Relaxed structures from a DFT study of these cases:
- bis(ethylcyclopentadienyl)ruthenium adsorbed on a full inhibitor layer of acetone (bound by acetone → C3H5O* + ½ H2; 4.4 per nm²) on bare Ru(0001)
- the reaction Ru(EtCp)2 → C14H17Ru* + H* (by C-H scission; Ru(EtCp)2 = bis(ethylcyclopentadienyl)ruthenium) at a full inhibitor layer of acetone (bound by acetone → C3H5O* + ½ H2; 4.4 per nm²) on bare Ru(0001)
- bis(ethylcyclopentadienyl)ruthenium adsorbed on a full inhibitor layer of acetone (bound by acetone → C3H5O* + ½ H2; 4.4 per nm²), less one molecule per cell, on bare Ru(0001)
- the reaction Ru(EtCp)2 → C14H17Ru* + H* (by C-H scission; Ru(EtCp)2 = bis(ethylcyclopentadienyl)ruthenium) at a full inhibitor layer of acetone (bound by acetone → C3H5O* + ½ H2; 4.4 per nm²), less one molecule per cell, on bare Ru(0001)

They can include metastable forms and reference structures, such as a clean host or a free molecule. Learned potentials proposed many of the starting structures, and made any amorphous part.

A slab (C18H30O6Ru100), relaxed in r2SCAN+rVV10 with the first 50 atoms held:
154
Lattice="13.485 0 0 -6.7425 11.6784 0 0 0 25" pbc="T T F"
Ru 0 1.557 6
Ru 2.697 1.557 6
Ru 5.394 1.557 6
Ru 8.091 1.557 6
Ru 10.788 1.557 6
Ru -1.349 3.893 6
Ru 1.348 3.893 6
Ru 4.045 3.893 6
Ru 6.742 3.893 6
Ru 9.439 3.893 6
Ru -2.697 6.229 6
Ru 0 6.229 6
Ru 2.697 6.229 6
Ru 5.394 6.229 6
Ru 8.091 6.229 6
Ru -4.046 8.564 6
Ru -1.349 8.564 6
Ru 1.348 8.564 6
Ru 4.045 8.564 6
Ru 6.742 8.564 6
Ru -5.394 10.9 6
Ru -2.697 10.9 6
Ru 0 10.9 6
Ru 2.697 10.9 6
Ru 5.394 10.9 6
Ru 1.348 0.779 8.126
Ru 4.045 0.779 8.126
Ru 6.742 0.779 8.126
Ru 9.439 0.779 8.126
Ru 12.136 0.779 8.126
Ru 0 3.114 8.126
Ru 2.697 3.114 8.126
Ru 5.394 3.114 8.126
Ru 8.091 3.114 8.126
Ru 10.788 3.114 8.126
Ru -1.349 5.45 8.126
Ru 1.348 5.45 8.126
Ru 4.045 5.45 8.126
Ru 6.742 5.45 8.126
Ru 9.439 5.45 8.126
Ru -2.697 7.786 8.126
Ru 0 7.786 8.126
Ru 2.697 7.786 8.126
Ru 5.394 7.786 8.126
Ru 8.091 7.786 8.126
Ru -4.046 10.121 8.126
Ru -1.349 10.121 8.126
Ru 1.348 10.121 8.126
Ru 4.045 10.121 8.126
Ru 6.742 10.121 8.126
Ru 0 1.566 10.236
Ru 2.693 1.556 10.246
Ru 5.402 1.564 10.247
Ru 6.734 3.882 10.248
Ru 5.393 6.226 10.236
Ru 8.104 6.22 10.243
Ru -4.041 8.56 10.248
Ru -1.336 8.558 10.237
Ru 1.356 8.566 10.219
Ru 4.036 8.563 10.241
Ru 6.745 8.583 10.245
Ru -2.693 10.902 10.247
Ru 5.4 10.896 10.245
Ru 8.085 1.556 10.269
Ru 10.776 1.565 10.253
Ru -1.347 3.888 10.263
Ru 1.358 3.891 10.259
Ru 4.037 3.892 10.26
Ru 9.439 3.901 10.28
Ru -2.7 6.23 10.264
Ru -0.008 6.218 10.253
Ru 2.693 6.232 10.25
Ru -5.412 10.89 10.251
Ru -0.005 10.907 10.258
Ru 2.695 10.895 10.256
Ru 9.402 0.742 12.283
Ru 1.388 0.777 12.349
Ru 4.057 0.764 12.306
Ru 6.724 0.781 12.298
Ru 12.123 0.791 12.282
Ru -0.015 3.127 12.281
Ru 2.68 3.088 12.325
Ru 5.403 3.09 12.286
Ru 10.785 3.125 12.348
Ru -1.336 5.432 12.28
Ru 1.356 5.451 12.333
Ru 4.04 5.466 12.334
Ru 6.718 5.451 12.278
Ru 9.473 5.501 12.336
Ru 8.07 7.748 12.34
Ru -2.661 7.841 12.307
Ru 2.716 7.816 12.276
Ru 5.378 7.781 12.255
Ru -4.078 10.118 12.261
Ru -1.376 10.112 12.298
Ru 1.339 10.1 12.328
Ru 8.083 3.059 12.35
Ru 0.015 7.768 12.356
Ru 4.069 10.132 12.388
Ru 6.725 10.103 12.354
C 2.661 0.403 14.119
C 7.118 6.808 14.098
O -1.808 9.039 14.085
C 4.392 11.457 14.104
H 11.916 0.61 14.184
H 3.772 0.675 14.21
H 6.804 5.71 14.182
C 0.594 8.719 14.245
O 2.322 2.752 14.345
H 0.686 9.832 14.325
H 8.271 4.024 14.417
O 1.535 5.529 14.443
O 9.333 5.978 14.372
C -0.757 8.215 14.366
O 6.267 9.998 14.377
C 1.854 1.536 14.524
C 8.354 2.928 14.524
O 10.722 2.983 14.459
C 3.913 5.333 14.481
C 8.487 6.971 14.534
C 4.963 10.186 14.508
H 10.223 0.089 14.622
H 4.048 4.245 14.605
H 6.382 7.448 14.592
H -4.27 11.135 14.636
H 1.352 8.189 14.816
H 7.534 2.522 15.112
C 9.656 2.668 15.058
C 2.607 5.602 15.075
H 4.702 5.811 15.068
H -2.024 6.62 15.058
C -1.087 7.112 15.332
H 4.426 8.284 15.348
H -3.666 8.45 15.339
H -0.029 2.115 15.367
H -0.291 6.372 15.361
H 0.355 0.376 15.537
C 0.766 1.386 15.546
C 8.834 8.027 15.54
H 8.082 8.817 15.54
C 4.279 9.347 15.551
H 3.208 9.551 15.584
H -1.215 7.543 16.334
C 9.806 2.056 16.423
H 1.193 1.591 16.536
C 2.523 5.961 16.53
H 8.864 7.56 16.532
H 4.717 9.571 16.532
H 9.065 1.269 16.578
H 10.813 1.664 16.566
H 3.041 6.91 16.7
H 1.489 6.046 16.858
H 3.046 5.209 17.125
H 9.618 2.826 17.176

A slab (C32H48O6Ru101), relaxed in r2SCAN+rVV10 with the first 50 atoms held:
187
Lattice="13.485 0 0 -6.7425 11.6784 0 0 0 30" pbc="T T F"
Ru 0 1.557 6
Ru 2.697 1.557 6
Ru 5.394 1.557 6
Ru 8.091 1.557 6
Ru 10.788 1.557 6
Ru -1.349 3.893 6
Ru 1.348 3.893 6
Ru 4.045 3.893 6
Ru 6.742 3.893 6
Ru 9.439 3.893 6
Ru -2.697 6.229 6
Ru 0 6.229 6
Ru 2.697 6.229 6
Ru 5.394 6.229 6
Ru 8.091 6.229 6
Ru -4.046 8.564 6
Ru -1.349 8.564 6
Ru 1.348 8.564 6
Ru 4.045 8.564 6
Ru 6.742 8.564 6
Ru -5.394 10.9 6
Ru -2.697 10.9 6
Ru 0 10.9 6
Ru 2.697 10.9 6
Ru 5.394 10.9 6
Ru 1.348 0.779 8.126
Ru 4.045 0.779 8.126
Ru 6.742 0.779 8.126
Ru 9.439 0.779 8.126
Ru 12.136 0.779 8.126
Ru 0 3.114 8.126
Ru 2.697 3.114 8.126
Ru 5.394 3.114 8.126
Ru 8.091 3.114 8.126
Ru 10.788 3.114 8.126
Ru -1.349 5.45 8.126
Ru 1.348 5.45 8.126
Ru 4.045 5.45 8.126
Ru 6.742 5.45 8.126
Ru 9.439 5.45 8.126
Ru -2.697 7.786 8.126
Ru 0 7.786 8.126
Ru 2.697 7.786 8.126
Ru 5.394 7.786 8.126
Ru 8.091 7.786 8.126
Ru -4.046 10.121 8.126
Ru -1.349 10.121 8.126
Ru 1.348 10.121 8.126
Ru 4.045 10.121 8.126
Ru 6.742 10.121 8.126
Ru 2.684 1.55 10.241
Ru -0.019 1.559 10.233
Ru 8.08 1.553 10.249
Ru 1.347 3.888 10.248
Ru 4.043 3.891 10.243
Ru 6.725 3.879 10.224
Ru 2.7 6.232 10.248
Ru 5.39 6.228 10.232
Ru 8.108 6.22 10.23
Ru -4.044 8.566 10.242
Ru -1.345 8.563 10.248
Ru 4.043 8.563 10.25
Ru 6.75 8.565 10.248
Ru -5.399 10.904 10.234
Ru -2.7 10.89 10.245
Ru 5.408 10.912 10.249
Ru 10.792 1.542 10.264
Ru 5.396 1.568 10.259
Ru -1.336 3.896 10.253
Ru 9.448 3.901 10.254
Ru -2.706 6.229 10.263
Ru 0.003 6.23 10.252
Ru 1.353 8.57 10.263
Ru 0.002 10.919 10.266
Ru 2.69 10.912 10.266
Ru 4.006 0.762 12.293
Ru 9.387 0.855 12.338
Ru -0.008 3.085 12.264
Ru 2.707 3.105 12.284
Ru 8.083 3.089 12.296
Ru 10.851 3.102 12.289
Ru 5.414 3.156 12.303
Ru -1.338 5.438 12.309
Ru 1.386 5.449 12.312
Ru 4.053 5.446 12.318
Ru 6.723 5.449 12.26
Ru 9.414 5.45 12.328
Ru 8.067 7.737 12.319
Ru -2.689 7.814 12.308
Ru 0.037 7.779 12.304
Ru 2.703 7.817 12.278
Ru 5.388 7.791 12.256
Ru -4.063 10.103 12.254
Ru -1.344 10.121 12.293
Ru 1.351 10.135 12.319
Ru 4.049 10.124 12.317
Ru 6.765 10.098 12.313
Ru 12.115 0.709 12.367
Ru 1.385 0.792 12.367
Ru 6.732 0.704 12.464
H 5.385 1.629 13.307
H 8.419 3.285 14.093
H -1.895 5.047 14.066
H 6.665 5.65 14.098
C 7.093 6.733 14.087
H 4.059 10.247 14.137
C 8.829 2.201 14.247
C 4.727 11.229 14.25
C 2.34 0.526 14.292
O 2.625 2.868 14.312
O -2.351 7.881 14.33
C -0.075 11.283 14.289
H 3.447 0.554 14.364
O 11.028 3.026 14.391
O 1.535 5.337 14.406
O 9.184 5.701 14.448
H 3.785 6.866 14.415
C -1.242 7.183 14.425
O 6.736 10.008 14.422
C 1.806 1.844 14.481
C 3.859 5.754 14.454
C 0.03 7.812 14.467
H 6.365 7.38 14.589
H -2.248 10.671 14.631
C 8.37 6.646 14.742
H 0.032 8.857 14.7
C -1.383 5.747 14.807
H -4.836 11.355 14.817
H 10.828 0.172 14.871
H 8.084 1.707 14.861
C 10.052 2.453 14.948
H 0.84 7.243 14.898
H 0.148 3.098 15.01
C 2.608 5.325 15.046
C -1.231 10.722 14.996
C 5.865 10.727 14.983
H -0.45 5.303 15.134
H 4.714 5.508 15.088
H 2.037 11.363 15.054
H -0.169 1.375 15.223
C 1.018 11.055 15.222
C 0.591 2.145 15.311
H 4.186 2.545 15.556
H 6.702 3.447 15.612
H -2.17 5.672 15.563
C 8.651 7.504 15.934
H 8.045 8.41 15.906
H -3.778 7.758 15.967
Ru 6.235 0.609 16.277
C 4.907 2.343 16.338
C -0.844 10.155 16.256
C 10.214 2.122 16.401
H 0.898 2.239 16.363
C 6.248 2.82 16.368
C 0.558 10.39 16.397
C 2.538 4.998 16.505
C 6.002 10.894 16.469
H 11.266 1.958 16.635
H 9.597 1.274 16.702
H 7.045 11.059 16.747
H 3.339 4.31 16.778
H 1.569 4.575 16.763
H 8.392 6.933 16.834
H -1.749 8.333 16.787
H 12.122 0.017 16.86
H 5.681 9.957 16.937
H 2.817 0.657 17.009
H 9.882 2.992 16.977
H 2.696 5.917 17.078
H -2.752 9.733 17.07
C -1.726 9.363 17.163
H 1.174 10.091 17.233
C 4.687 1.527 17.496
C 6.879 2.301 17.537
C 3.395 0.897 17.907
H 7.889 2.488 17.859
C 5.918 1.505 18.232
H 2.352 2.754 18.344
H -3.147 11.628 18.415
C -1.288 9.352 18.622
H -0.307 8.887 18.735
C 2.577 1.803 18.83
H -1.222 10.366 19.02
H 1.631 1.33 19.105
H 6.086 0.983 19.163
H -1.992 8.787 19.234
H 3.126 2.022 19.747

A slab (C32H48O6Ru101), relaxed in r2SCAN+rVV10 with the first 50 atoms held:
187
Lattice="13.485 0 0 -6.7425 11.6784 0 0 0 30" pbc="T T F"
Ru 0 1.557 6
Ru 2.697 1.557 6
Ru 5.394 1.557 6
Ru 8.091 1.557 6
Ru 10.788 1.557 6
Ru -1.349 3.893 6
Ru 1.348 3.893 6
Ru 4.045 3.893 6
Ru 6.742 3.893 6
Ru 9.439 3.893 6
Ru -2.697 6.229 6
Ru 0 6.229 6
Ru 2.697 6.229 6
Ru 5.394 6.229 6
Ru 8.091 6.229 6
Ru -4.046 8.564 6
Ru -1.349 8.564 6
Ru 1.348 8.564 6
Ru 4.045 8.564 6
Ru 6.742 8.564 6
Ru -5.394 10.9 6
Ru -2.697 10.9 6
Ru 0 10.9 6
Ru 2.697 10.9 6
Ru 5.394 10.9 6
Ru 1.348 0.779 8.126
Ru 4.045 0.779 8.126
Ru 6.742 0.779 8.126
Ru 9.439 0.779 8.126
Ru 12.136 0.779 8.126
Ru 0 3.114 8.126
Ru 2.697 3.114 8.126
Ru 5.394 3.114 8.126
Ru 8.091 3.114 8.126
Ru 10.788 3.114 8.126
Ru -1.349 5.45 8.126
Ru 1.348 5.45 8.126
Ru 4.045 5.45 8.126
Ru 6.742 5.45 8.126
Ru 9.439 5.45 8.126
Ru -2.697 7.786 8.126
Ru 0 7.786 8.126
Ru 2.697 7.786 8.126
Ru 5.394 7.786 8.126
Ru 8.091 7.786 8.126
Ru -4.046 10.121 8.126
Ru -1.349 10.121 8.126
Ru 1.348 10.121 8.126
Ru 4.045 10.121 8.126
Ru 6.742 10.121 8.126
Ru 0.004 1.565 10.221
Ru 2.696 1.56 10.236
Ru 10.78 1.564 10.239
Ru 1.363 3.887 10.243
Ru 4.048 3.889 10.231
Ru 2.699 6.226 10.236
Ru 5.387 6.215 10.245
Ru 8.104 6.22 10.235
Ru 4.046 8.572 10.241
Ru -5.404 10.889 10.245
Ru -2.696 10.89 10.243
Ru 5.406 10.891 10.24
Ru 5.402 1.579 10.257
Ru 8.077 1.57 10.276
Ru -1.342 3.891 10.264
Ru 6.734 3.87 10.251
Ru 9.437 3.901 10.278
Ru -2.706 6.232 10.264
Ru 0.005 6.227 10.251
Ru -4.038 8.565 10.25
Ru -1.344 8.562 10.251
Ru 1.357 8.576 10.265
Ru 6.752 8.575 10.251
Ru 0.001 10.916 10.258
Ru 2.696 10.892 10.258
Ru 5.413 7.791 12.239
Ru 1.384 0.782 12.337
Ru 4.02 0.769 12.273
Ru 9.44 0.763 12.268
Ru 12.131 0.78 12.259
Ru 0.02 3.109 12.263
Ru 2.691 3.101 12.316
Ru 5.365 3.142 12.315
Ru 10.818 3.109 12.308
Ru -1.341 5.438 12.303
Ru 1.363 5.436 12.3
Ru 4.036 5.475 12.333
Ru 6.72 5.454 12.28
Ru 9.416 5.486 12.338
Ru -2.679 7.818 12.311
Ru 0.036 7.786 12.315
Ru 2.723 7.778 12.296
Ru 8.07 7.755 12.32
Ru -4.063 10.111 12.272
Ru -1.327 10.129 12.292
Ru 1.359 10.129 12.305
Ru 6.752 10.101 12.341
Ru 6.701 0.71 12.414
Ru 8.14 3.066 12.419
Ru 4.082 10.151 12.389
H 6.673 2.334 13.288
C 2.59 0.42 14.113
H 12.062 0.617 14.123
H -1.899 5.098 14.086
H 6.656 5.707 14.138
C 7.066 6.791 14.082
H 2.957 7.578 14.148
C 4.515 11.471 14.089
H 3.67 0.758 14.216
C 3.543 6.575 14.187
O 2.148 2.758 14.293
O -2.327 7.912 14.329
C -0.168 11.437 14.301
O 11.025 2.994 14.414
H 8.519 3.921 14.387
O 1.556 5.327 14.383
O 9.208 5.866 14.443
C -1.217 7.221 14.439
O 6.346 9.973 14.392
C 1.713 1.519 14.468
C 0.047 7.862 14.491
H 10.388 0.156 14.634
C 8.679 2.834 14.551
H 6.349 7.467 14.555
C 5.081 10.246 14.597
H -4.322 11.152 14.64
C 8.369 6.811 14.69
H 0.042 8.909 14.733
H -2.255 10.596 14.664
C -1.353 5.779 14.818
H 4.43 6.81 14.772
C 2.675 5.641 14.867
H 0.853 7.293 14.925
C -1.25 10.768 15.021
H 8.644 0.132 15.057
C 9.989 2.656 15.063
H -0.419 5.316 15.115
H 7.902 2.378 15.151
C 0.941 11.357 15.23
H -0.176 2.049 15.331
H 6.029 3.544 15.396
C 0.654 1.364 15.521
H 0.294 0.335 15.57
H -2.114 5.713 15.602
H 3.324 9.598 15.664
H 3.675 2.359 15.753
C 8.633 7.756 15.82
H -3.828 8.119 15.77
H 7.925 8.585 15.802
C 4.411 9.563 15.755
H 4.736 8.528 15.851
C 5.767 2.925 16.246
C 3.001 5.158 16.241
Ru 6.064 0.748 16.274
C -0.797 10.267 16.289
C 4.514 2.273 16.427
H 4.072 5.013 16.375
C 0.572 10.655 16.418
H 1.091 1.634 16.491
H 11.166 1.588 16.51
C 10.216 2.12 16.45
H 2.467 4.235 16.453
H 4.699 10.083 16.678
H 9.393 1.48 16.772
H 8.51 7.203 16.76
H -1.62 8.398 16.822
H 2.68 5.93 16.951
H 10.267 2.967 17.143
C -1.593 9.418 17.225
H -2.631 9.765 17.222
C 6.607 2.583 17.349
H 1.217 10.449 17.261
H 2.827 0.31 17.45
H 7.617 2.926 17.508
C 4.558 1.522 17.643
C 3.417 0.772 18.248
C 5.862 1.717 18.209
H 2.131 2.508 18.488
C -1.046 9.385 18.646
H -0.062 8.913 18.678
H -2.945 11.635 18.869
H -0.942 10.395 19.049
H 6.216 1.284 19.133
C 2.523 1.686 19.091
H -1.705 8.818 19.305
H 1.678 1.135 19.507
H 3.087 2.125 19.916

A slab (C18H30O6Ru100), relaxed in r2SCAN+rVV10 with the first 50 atoms held:
154
Lattice="13.485 0 0 -6.7425 11.6784 0 0 0 25" pbc="T T F"
Ru 0 1.557 6
Ru 2.697 1.557 6
Ru 5.394 1.557 6
Ru 8.091 1.557 6
Ru 10.788 1.557 6
Ru -1.349 3.893 6
Ru 1.348 3.893 6
Ru 4.045 3.893 6
Ru 6.742 3.893 6
Ru 9.439 3.893 6
Ru -2.697 6.229 6
Ru 0 6.229 6
Ru 2.697 6.229 6
Ru 5.394 6.229 6
Ru 8.091 6.229 6
Ru -4.046 8.564 6
Ru -1.349 8.564 6
Ru 1.348 8.564 6
Ru 4.045 8.564 6
Ru 6.742 8.564 6
Ru -5.394 10.9 6
Ru -2.697 10.9 6
Ru 0 10.9 6
Ru 2.697 10.9 6
Ru 5.394 10.9 6
Ru 1.348 0.779 8.126
Ru 4.045 0.779 8.126
Ru 6.742 0.779 8.126
Ru 9.439 0.779 8.126
Ru 12.136 0.779 8.126
Ru 0 3.114 8.126
Ru 2.697 3.114 8.126
Ru 5.394 3.114 8.126
Ru 8.091 3.114 8.126
Ru 10.788 3.114 8.126
Ru -1.349 5.45 8.126
Ru 1.348 5.45 8.126
Ru 4.045 5.45 8.126
Ru 6.742 5.45 8.126
Ru 9.439 5.45 8.126
Ru -2.697 7.786 8.126
Ru 0 7.786 8.126
Ru 2.697 7.786 8.126
Ru 5.394 7.786 8.126
Ru 8.091 7.786 8.126
Ru -4.046 10.121 8.126
Ru -1.349 10.121 8.126
Ru 1.348 10.121 8.126
Ru 4.045 10.121 8.126
Ru 6.742 10.121 8.126
Ru -0.002 1.562 10.244
Ru 2.698 1.558 10.243
Ru 5.399 1.57 10.247
Ru 8.091 1.554 10.25
Ru 4.047 3.884 10.248
Ru 6.722 3.891 10.242
Ru 2.69 6.225 10.236
Ru 5.388 6.217 10.244
Ru 8.103 6.221 10.241
Ru -1.346 8.557 10.243
Ru 1.338 8.571 10.244
Ru 4.044 8.575 10.233
Ru -5.401 10.896 10.248
Ru -2.697 10.893 10.249
Ru 5.396 10.895 10.248
Ru 10.781 1.558 10.254
Ru -1.341 3.891 10.269
Ru 1.359 3.892 10.256
Ru 9.446 3.901 10.257
Ru -2.702 6.231 10.266
Ru 0.012 6.229 10.267
Ru -4.043 8.562 10.255
Ru 6.751 8.565 10.256
Ru 0 10.902 10.251
Ru 2.695 10.898 10.26
Ru 5.386 7.8 12.24
Ru 1.387 0.772 12.339
Ru 4.066 0.753 12.316
Ru 6.706 0.762 12.287
Ru 9.356 0.824 12.344
Ru 12.132 0.754 12.295
Ru 0.01 3.116 12.279
Ru 2.687 3.094 12.327
Ru 5.393 3.116 12.292
Ru 8.062 3.076 12.3
Ru 10.814 3.106 12.317
Ru -1.336 5.439 12.311
Ru 1.373 5.438 12.331
Ru 9.424 5.443 12.328
Ru 4.027 5.488 12.34
Ru 6.725 5.455 12.293
Ru 8.06 7.733 12.322
Ru -2.69 7.815 12.311
Ru 0.014 7.831 12.348
Ru 2.712 7.819 12.284
Ru -4.05 10.116 12.277
Ru -1.321 10.141 12.272
Ru 1.344 10.143 12.287
Ru 6.76 10.1 12.327
Ru 4.057 10.169 12.353
C 2.663 0.371 14.104
H 6.705 5.687 14.144
C 7.238 6.723 14.15
C 3.64 6.805 14.105
H 2.902 7.695 14.144
H 12.002 0.505 14.171
H 3.76 0.695 14.216
H 8.175 3.063 14.156
H -1.826 5.174 14.152
C 4.59 11.245 14.2
C 8.674 2.015 14.251
O 2.188 2.701 14.304
O -2.416 7.922 14.344
O 10.832 2.966 14.438
O 1.749 5.42 14.398
O 6.548 9.922 14.436
C 1.796 1.463 14.504
O 9.288 5.603 14.461
C -1.251 7.328 14.465
C -0.053 8.084 14.537
H 4.543 7.112 14.629
H -4.237 11.094 14.618
C 2.994 5.641 14.654
H 6.58 7.422 14.667
H 3.685 11.487 14.747
H 7.963 1.425 14.829
C -1.25 5.874 14.837
C 8.491 6.518 14.828
H -0.172 9.137 14.781
C 5.35 10.185 14.794
C 9.905 2.282 14.952
H -0.257 5.487 15.043
H 0.806 7.589 14.975
H -0.081 1.965 15.399
H 0.415 0.26 15.632
C 0.76 1.291 15.576
H 3.485 3.805 15.625
H -1.909 5.743 15.702
C 3.646 4.872 15.762
H 4.712 5.092 15.821
H 3.722 9.343 15.926
H 8.331 8.291 16.004
C 4.801 9.482 16.002
C 8.771 7.295 16.076
H 5.291 8.523 16.165
H -3.646 7.374 16.255
C 10.105 1.807 16.361
H 1.214 1.568 16.536
H 11.152 1.565 16.543
H 9.469 0.954 16.598
H 3.169 5.166 16.705
H 8.296 6.776 16.917
H 4.995 10.11 16.88
H 9.829 2.626 17.033

A slab (C32H48O6Ru101), relaxed in r2SCAN+rVV10 with the first 50 atoms held:
187
Lattice="13.485 0 0 -6.7425 11.6784 0 0 0 30" pbc="T T F"
Ru 0 1.557 6
Ru 2.697 1.557 6
Ru 5.394 1.557 6
Ru 8.091 1.557 6
Ru 10.788 1.557 6
Ru -1.349 3.893 6
Ru 1.348 3.893 6
Ru 4.045 3.893 6
Ru 6.742 3.893 6
Ru 9.439 3.893 6
Ru -2.697 6.229 6
Ru 0 6.229 6
Ru 2.697 6.229 6
Ru 5.394 6.229 6
Ru 8.091 6.229 6
Ru -4.046 8.564 6
Ru -1.349 8.564 6
Ru 1.348 8.564 6
Ru 4.045 8.564 6
Ru 6.742 8.564 6
Ru -5.394 10.9 6
Ru -2.697 10.9 6
Ru 0 10.9 6
Ru 2.697 10.9 6
Ru 5.394 10.9 6
Ru 1.348 0.779 8.126
Ru 4.045 0.779 8.126
Ru 6.742 0.779 8.126
Ru 9.439 0.779 8.126
Ru 12.136 0.779 8.126
Ru 0 3.114 8.126
Ru 2.697 3.114 8.126
Ru 5.394 3.114 8.126
Ru 8.091 3.114 8.126
Ru 10.788 3.114 8.126
Ru -1.349 5.45 8.126
Ru 1.348 5.45 8.126
Ru 4.045 5.45 8.126
Ru 6.742 5.45 8.126
Ru 9.439 5.45 8.126
Ru -2.697 7.786 8.126
Ru 0 7.786 8.126
Ru 2.697 7.786 8.126
Ru 5.394 7.786 8.126
Ru 8.091 7.786 8.126
Ru -4.046 10.121 8.126
Ru -1.349 10.121 8.126
Ru 1.348 10.121 8.126
Ru 4.045 10.121 8.126
Ru 6.742 10.121 8.126
Ru -0.004 1.559 10.242
Ru 5.392 1.556 10.248
Ru 8.084 1.569 10.242
Ru 1.349 3.882 10.247
Ru -2.693 6.219 10.242
Ru 2.707 6.237 10.245
Ru 8.102 6.222 10.242
Ru -4.045 8.555 10.223
Ru -1.354 8.566 10.243
Ru 1.346 8.566 10.247
Ru 6.749 8.568 10.249
Ru -5.408 10.894 10.246
Ru -2.695 10.907 10.242
Ru 2.703 1.556 10.261
Ru 10.8 1.552 10.251
Ru -1.339 3.885 10.253
Ru 4.035 3.893 10.253
Ru 6.738 3.888 10.252
Ru 9.442 3.887 10.263
Ru -0.003 6.235 10.26
Ru 5.38 6.235 10.255
Ru 4.044 8.563 10.276
Ru 0.003 10.899 10.255
Ru 2.691 10.887 10.255
Ru 5.396 10.907 10.253
Ru 1.345 0.788 12.312
Ru 6.723 0.752 12.283
Ru 9.361 0.794 12.284
Ru -0.016 3.11 12.278
Ru 2.663 3.129 12.315
Ru 5.373 3.123 12.317
Ru 8.094 3.076 12.34
Ru 10.819 3.104 12.331
Ru -1.333 5.435 12.28
Ru 1.339 5.463 12.281
Ru 6.769 5.473 12.269
Ru 9.48 5.473 12.306
Ru 0.003 7.748 12.335
Ru 8.09 7.74 12.346
Ru -2.673 7.778 12.261
Ru 2.684 7.799 12.33
Ru 5.371 7.783 12.288
Ru -4.012 10.112 12.275
Ru -1.313 10.117 12.287
Ru 1.324 10.132 12.29
Ru 4.054 10.134 12.326
Ru 6.751 10.093 12.323
Ru 4.057 0.705 12.356
Ru 12.113 0.734 12.353
Ru 4.092 5.42 12.365
C 1.184 6.989 14.085
H -3.967 10.257 14.129
H 9.097 1.01 14.167
C 8.571 2.025 14.212
H 5.166 3.278 14.183
C 4.743 4.36 14.232
H 7.062 5.721 14.2
C 7.292 6.828 14.169
H 4.141 10.453 14.196
C -3.225 11.146 14.167
C 4.759 11.438 14.234
H 1.396 5.907 14.282
O 9.517 6.012 14.314
O 1.633 0.879 14.396
O 2.563 3.455 14.401
H 2.065 7.6 14.405
O 10.635 3.165 14.455
C 8.673 6.992 14.543
O 6.742 10.176 14.455
H 6.549 7.427 14.7
H -2.353 10.797 14.725
H 10.897 0.448 14.82
C 2.781 0.531 14.803
H 7.659 1.815 14.773
C 3.44 4.269 14.825
H 5.435 4.945 14.831
H -0.723 5.266 14.785
C -0.052 7.358 14.829
C 9.461 2.958 14.87
C 5.988 11.084 14.905
O -0.312 8.518 15.176
C -0.906 6.208 15.321
H -1.965 6.449 15.256
H 1.38 10.241 15.291
H -3.373 8.349 15.381
C -4.394 8.004 15.569
H -5.078 8.852 15.588
H 4.286 1.621 15.848
H -0.384 1.155 16.046
H 3.51 6.076 15.991
C 3.322 1.15 16.059
C 9.026 3.624 16.137
H 7.957 3.846 16.11
C 3.131 5.055 16.067
C 13.076 0.074 16.198
C 1.557 10.841 16.174
H 9.6 4.532 16.306
H 2.059 5.067 16.26
H 2.631 1.897 16.441
H -0.66 6.038 16.377
H 6.301 0.099 16.5
H 9.085 7.516 16.552
H -6.183 11.416 16.56
H 3.681 10.396 16.703
H 3.5 0.375 16.81
C 0.58 11.65 16.829
H 3.63 4.58 16.919
C 2.766 10.92 16.93
H 5.56 11.545 16.942
H 9.193 2.918 16.957
H 1.246 7.3 17.28
H -1.145 8.425 17.76
C 7.918 0.557 17.997
H 5.361 1.813 18.014
C 9.277 0.101 18.05
C 0.99 7.894 18.144
Ru 1.216 10.053 18.171
C -0.281 8.491 18.404
H 7.621 2.539 18.71
H 9.995 0.368 18.812
C 5.77 1.484 18.971
C 7.292 1.521 18.958
H 5.413 0.468 19.154
C 1.875 8.257 19.205
H 2.91 7.963 19.3
C -0.176 9.218 19.63
H 5.369 2.139 19.745
H 7.681 1.315 19.959
C 1.16 9.088 20.129
H -0.967 9.775 20.11
H 2.745 9.84 21.324
C 1.679 9.619 21.426
H 1.183 10.568 21.652
H 1.964 7.687 22.374
C 1.462 8.634 22.577
H 0.399 8.423 22.711
H 1.851 9.032 23.516
